Simulation summary

| Compound | Symmetry | Method | Result |
|---|---|---|---|
| PtS2 | R-3m | r2SCAN+rVV10 | m_n* parallel to the (001) plane 0.36 mₑ; electron effective mass along [001] 0.70 mₑ |
| C8H20S2Si2 | P-1, no. 2 | r2SCAN+rVV10 | electron mass 11° off the [11−1] direction 3.0 mₑ; electron mass 21° off the [011] direction 3.9 mₑ; m_e* at 28° from the (100) plane normal 7.3 mₑ |
| ZnGeF6 | P-31c | r2SCAN meta-GGA | m_n* parallel to the (001) plane 0.54 mₑ; electron effective mass along [001] 0.48 mₑ |
| ordered In0.5Al0.5Cl3 | C2, no. 5 | r2SCAN+rVV10 | m_e* at 11° from the (100) plane normal 0.89 mₑ; electron m* (∥ b) 1.1 mₑ; electron effective mass m_e* at 11° from c 1.7 mₑ |
| Nb3Ba2RbO10 | P4/mmm, no. 123 | r2SCAN meta-GGA | m_n* parallel to the (001) plane 0.30 mₑ |
| MgPbCaO4 | Imma, no. 74 | r2SCAN meta-GGA | electron m* (∥ b) 0.32 mₑ; electron effective mass along [001] 0.36 mₑ; effective electron mass in the a direction 0.48 mₑ |
| PuAuO5 | P-1, no. 2 | r2SCAN meta-GGA | electron effective mass m_e* at 14° from c 0.67 mₑ; effective mass of electrons at an angle of 18° to the crystallographic b axis 1.2 mₑ; m_e* at 22° from the (100) plane normal 2.1 mₑ |
| SnIn2ZnAs4 | I-42m, no. 121 | r2SCAN+rVV10 | m_n* parallel to the (001) plane 0.024 mₑ; electron effective mass along [001] 0.027 mₑ |
| Tl2GeI2Cl2 | I4/mmm, no. 139 | r2SCAN+rVV10 | m_n* parallel to the (001) plane 0.21 mₑ; electron effective mass along [001] 4.8 mₑ |
| Rb2BeO2 | P21/c | r2SCAN meta-GGA | m_e* (16° from c*) 0.40 mₑ; electron m* (∥ b) 0.43 mₑ; m_e* at 16° from a 0.45 mₑ |
| RbGeSbO5 | Pna21 | r2SCAN meta-GGA | electron effective mass along [001] 0.37 mₑ; effective electron mass in the a direction 0.40 mₑ; electron m* (∥ b) 0.41 mₑ |
| AcO2H2Cl | P2_1/m, no. 11 | r2SCAN meta-GGA | electron mass 4° off the [101] direction 0.44 mₑ; electron effective mass perpendicular to that direction 0.39 mₑ |
| PuHg2CsCl8 | P-1, no. 2 | r2SCAN+rVV10 | conduction-band effective mass 27° off the ac-plane normal 3.9 mₑ; electron mass 14° off the [1−10] direction 6.7 mₑ; electron effective mass m_e* at 9° from c 11 mₑ |
| B2AsP | P-4m2, no. 115 | r2SCAN meta-GGA | m_n* parallel to the (001) plane 0.35 mₑ; electron effective mass along [001] 0.40 mₑ |
| AlSrTlF6 | Imma, no. 74 | r2SCAN meta-GGA | effective electron mass in the a direction 0.62 mₑ; electron effective mass along [001] 1.2 mₑ; electron m* (∥ b) 1.3 mₑ |
| OsLaNaO6 | P312, no. 149 | r2SCAN meta-GGA | m_n* parallel to the (001) plane 1.5 mₑ; electron effective mass along [001] 0.73 mₑ |